Simulation summary

With DFT (PBEsol), we obtain for cobalt palladium nickel germanide (Co₂PdNiGe₄) in Pm (+1% [010] uniaxial strain) a longest Ni bond length in the first coordination shell of 2.885 Å and an average Poisson strain of -0.391 %.

With DFT (PBEsol), we obtain for orthorhombic TiNiSi in Pnma (+1% isotropic strain within the (001) plane) a longest Ni bond length in the first coordination shell of 2.903 Å and a strain perpendicular to the (001) plane of -0.676 %.

Calculations on the Ni-Zn-Al compound NiZnAl₂ in P2₁/m (-2% isotropic strain within the (010) plane) with DFT (PBE) yield a longest Ni bond length in the first coordination shell of 3.003 Å and a strain perpendicular to the (010) plane of 2.708 %.

Calculations on NiCrO4 in Cmcm (+1.6% biaxial strain in the (001) plane) with DFT (LDA) yield a longest Ni bond length in the first coordination shell of 1.975 Å and a strain perpendicular to the (001) plane of -1.427 %.

Calculations on the Fe-Co-Ni compound Fe₃Co₂Ni₂ in Cm (+3% isotropic strain within the (010) plane) with DFT (PBEsol) yield a longest Ni bond length in the first coordination shell of 2.856 Å and a strain perpendicular to the (010) plane of -2.268 %.

Calculations on platinum nickel silicide (PtNi₃Si₄) in Cmc2₁ with DFT (PBE) yield a longest Ni bond length in the first coordination shell of 2.798 Å.

Calculations on CuCoPtNi in Pmmm (-0.75% biaxial strain in the (100) plane) with DFT (LDA) yield a longest Ni bond length in the first coordination shell of 2.539 Å and a strain perpendicular to the (100) plane of 0.927 %.

With DFT (PBEsol), we obtain for TiNiGe in Pnma a longest Ni bond length in the first coordination shell of 2.957 Å.

With DFT (PBE), we obtain for the Mn-Fe-Ni compound Mn₂Fe₃Ni₅ in P2/m (-1.5% isotropic strain within the (001) plane) a longest Ni bond length in the first coordination shell of 2.565 Å and a strain perpendicular to the (001) plane of 1.224 %.

With DFT (PBEsol), we obtain for cobalt nickel boride (CoNiB) in Fmmm a longest Ni bond length in the first coordination shell of 2.646 Å.

Calculations on CoNiGe2 in Pmc21 (+2% biaxial strain in the (100) plane) with DFT (PBE) yield a longest Ni bond length in the first coordination shell of 2.893 Å and a strain perpendicular to the (100) plane of -3.224 %.

With DFT (PBEsol), we obtain for platinum nickel silicide (PtNiSi₂) in Pmn2₁ (+1% [100] uniaxial strain) a longest Ni bond length in the first coordination shell of 2.798 Å and an average Poisson strain of -0.396 %.

With DFT (LDA), we obtain for the Ti-Ni-Al compound TiNiAl in Amm2 (+2% [010] uniaxial strain) a longest Ni bond length in the first coordination shell of 2.847 Å and an average Poisson strain of -0.427 %.

With DFT (PBE), we obtain for nickel gallium arsenide (Ni₂GaAs) in Pmn2₁ (-1% [010] uniaxial strain) a longest Ni bond length in the first coordination shell of 2.904 Å and an average Poisson strain of 0.409 %.

With DFT (PBE), we obtain for the Ni-Sn-Bi compound Ni₃Sn₂Bi₂ in Cm (-2% [100] uniaxial strain) a longest Ni bond length in the first coordination shell of 3.088 Å and an average Poisson strain of 0.552 %.

Calculations on orthorhombic NiGe in Pnma (+1.6% uniaxial strain along [100]) with DFT (PBEsol) yield a longest Ni bond length in the first coordination shell of 2.791 Å and an average Poisson strain of -0.580 %.